Simulation summary

According to DFT (r2SCAN), 2H-germanium (remark: doubtful: the gap is so narrow that the bands may be crossed or inverted) has a calculated smallest direct gap of 0.086 eV.
According to DFT-PBEsol, a 2D sheet of Mo3 S1 Se3 Te2 (remark: doubtful) has an electron affinity of 3.8 eV.
In the lab, AlN (F-43m) shows a = 4.38 Å (zincblende, metastable polytype). In the lab, AlN (hexagonal, P63mc) shows a density of 3.26 g/cm³ (theoretical). According to DFT (LDA), 3C-aluminum nitride has a lattice constant a of 4.342 Å, a density of 3.325 g/cm³, a mean distance to the nearest neighbour of 1.880 Å and a shortest distance between two atoms of 1.880 Å.
At the DFT (LDA) level, SnGeSe4 (P2/m) (remark: doubtful) shows a density of states within about 0.2 eV of the Fermi level of 0.170 states/eV per atom.
According to DFT (LDA), the (11-20) surface plane of C1 Ge3 (P3m1) (3.6 Å slab) has a surface energy of 0.6 J/m².
According to DFT-PBEsol, a Sb atom occupying a Sn lattice site in a sheet of Se4 Sn1 Ti1 (16.7% Sb doping) has a height between the outermost atoms of 3.293 Å, a mean distance from the doped site to its 6 nearest neighbours of 2.717 Å and a change in area per atom of 0.403 %.
At the DFT (r2SCAN) level, the (010) surface plane of Hf1 N1 Ti1 (Cmmm) (11.2 Å slab) shows a mean distance to the nearest neighbour of 2.127 Å, a distance between the film's outermost nuclei of 10.33 Å and a shortest distance between two atoms of 2.084 Å.
According to DFT (LDA), the (110) surface plane of Au1 Mn1 Zn2 (P4/mmm) (5.9 Å slab) (remark: doubtful: it includes the strain energy of another functional's geometry) has a surface energy of 2.0 J/m².